Formula & Symmetry & Functional & a-axis length [Å] & Lattice parameter c [Å] & Crystallographic density Dx [g/cm³] & Average nearest-neighbor distance ⟨dNN⟩ [Å] & min. internuclear distance [Å] & measured \\
\hline
rhombohedral bismuth antimonide (BiSb) & #160 & DFT (PBE) & 4.489 & 11.83 & 7.979 & 3.031 & 3.031 & BiSb (R-3m): density 8.392 g/cm³ (284.15 K, specific gravity of Bi-Sb alloy) \\